{"formula": "monoclinic O2Zr", "case": "gallium replacing zirconium adjacent to fluorine replacing oxygen (Ga_{Zr}–F_{O}), charge +1, spin 1/2, on the O site with 3 Zr at a mean 2.09 Å, about C1 symmetry, nucleus: Zr with 7 O at 2.03 to 2.30 Å, 2.3 Å from the atom with the most spin", "xc": "r²SCAN on HSE06 geometries", "remark": "a lower, rearranged state exists; the isotropic part is numerically unsure by about 3 MHz; the isotropic part lacks core polarization; in a test radical the isotropic part was over 25% off the all-electron value", "isotropic component of the ⁹¹Zr hyperfine tensor [MHz]": 7.56}
{"formula": "ordered Hf0.5Zr0.5O2", "sg": "#7", "case": "oxygen vacancy adjacent to tungsten replacing hafnium (V_{O}–W_{Hf}), polar orthorhombic phase, Hf and Zr in alternate (001) planes, charge -1, spin 1/2, on the O site with 1 Hf and 2 Zr at a mean 2.11 Å, about C1 symmetry, nucleus: Zr with 6 O at 2.15 to 2.40 Å and 1 W at 2.81 Å, 2.81 Å from the atom with the most spin", "xc": "HSE06 hybrid DFT", "remark": "hardly checked against measurements for such a metal; this charge is never the stable one; the ground state is unsure; the isotropic part is numerically unsure by about 3 MHz; the isotropic part lacks core polarization", "isotropic component of the ⁹¹Zr hyperfine tensor [MHz]": 20.0}